Calculated properties

Si(100)-(2×1) with one Cl on each dimer atom and adsorbed H$_2$O$_2$ (non-dissociative adsorption, θ = 0.85 nm⁻²) was studied in HSE06-D3//r2SCAN+rVV10 (remark: not checked against measurements; at best metastable, as a reacted form is lower in r2SCAN+rVV10), where its binding energy to the surface (negative if bound) equals -0.10 eV. Within r2SCAN+rVV10, atomic Cl adsorbed on fluorinated monoclinic HfO2(001), with 7.6 bridging F per nm² (at an adsorbate coverage of 0.95 per square nanometre) (remark: not checked against measurements; one of several forms of this termination; the surface is metastable, as it has a lower form) is found to have a binding energy to the surface (negative if bound) of -1.20 eV and an adsorption energy with respect to 1/2 Cl$_2$(g) of 0.11 eV. Within ωB97M-V//r2SCAN+rVV10, NH$_2$ adsorbed on an amorphous SiO$_2$ surface carrying 4.1 F per nm² (non-dissociative adsorption, θ = 0.69 nm⁻²) (remark: not checked against measurements; one small patch, and a learned potential made the glass; the surface is metastable, as it has a lower form) is found to have a binding energy to the surface (negative if bound) of -0.32 eV. CH$_3$ adsorbed on the Ru(0001)(2×2)-O surface with O in hcp hollows at 1/4 ML (non-dissociative adsorption, θ = 0.99 nm⁻²) was studied in r2SCAN+rVV10 in VASP (remark: not checked against measurements), where its binding energy to the surface (negative if bound) equals -2.02 eV. Within rev-vdW-DF2//r2SCAN+rVV10, atomic Br adsorbed on fluorinated α-Al2O3(0001), with 15.3 bridging F per nm² (at an adsorbate coverage of 0.73 per square nanometre) (remark: not checked against measurements) is found to have a binding energy to the surface (negative if bound) of -0.14 eV and an adsorption energy with respect to 1/2 Br$_2$(g) of 1.10 eV. Within optB88-vdW//rev-vdW-DF2, the CH$_3$CH$_2$C(O)CHCHCCH adsorbate on Mo(110) (remark: the same calculation in rev-vdW-DF2 missed its lab check) is found to have a ΔE$_{ads}$ (negative for stable adsorption) of -5.99 eV and a ΔE$_f$ (vs. CH$_4$(g), H$_2$O(g), H$_2$(g)) of 3.94 eV. Al(CH$_3$)I$_2$ on Al-terminated Al$_3$Ti(110) was studied in optB88-vdW//rev-vdW-DF2 (remark: the same calculation in rev-vdW-DF2 missed its lab check; some starts fell apart, so it may be short-lived), where its ΔE$_{ads}$ (negative for stable adsorption) equals -1.99 eV and its formation energy w.r.t. Al(s) + CH$_4$(g) + HI(g) + H$_2$(g) equals -3.50 eV. MeNH2 adsorbed on hydroxylated anatase TiO2(001), with 4.7 terminal OH per nm² (non-dissociative adsorption, θ = 0.78 nm⁻²) was studied in ωB97M-V//r2SCAN+rVV10 (remark: not checked against measurements; the real surface's reconstruction is left out; at best metastable, as a reacted form is lower in r2SCAN+rVV10), where its binding energy to the surface (negative if bound) equals -1.06 eV. O adatom on clean β-Mo$_2$N(001) (at an adsorbate coverage of 0.69 per square nanometre) was studied in RPBE (remark: the same calculation in r2SCAN+rVV10 missed its lab check; the surface is metastable, as it has a lower form), where its binding energy to the surface (negative if bound) equals -5.65 eV and its adsorption energy with respect to 1/2 O$_2$(g) equals -2.75 eV. SiCl3N(CH3)2 adsorbed on Si-terminated NbSi2(10-12) was studied in rev-vdW-DF2 (remark: this method missed its lab check), where its ΔE$_{ads}$ (negative for stable adsorption) equals -0.72 eV and its E$_f$ vs. CH$_4$(g), NH$_3$(g), SiH$_4$(g), HCl(g) and H$_2$(g) equals -1.81 eV. PH$_3$ on clean monoclinic ZrO$_2$($\bar{1}$11) (non-dissociative adsorption, θ = 0.75 nm⁻²) was studied in r2SCAN+rVV10 (remark: not checked against measurements), where its binding energy to the surface (negative if bound) equals -0.70 eV. Within r2SCAN+rVV10, SiMe3(NMe2) adsorbed on 4H-SiC(0001), with one H on each top Si atom (non-dissociative adsorption, θ = 1.02 nm⁻²) (remark: not checked against measurements) is found to have a binding energy to the surface (negative if bound) of -0.41 eV.